DFT results

## Zr<sub>3</sub>Ni<sub>4</sub>Ge<sub>4</sub> in Immm
DFT-r2SCAN results
modulus of rigidity (G): 96 GPa
Young's modulus: 242 GPa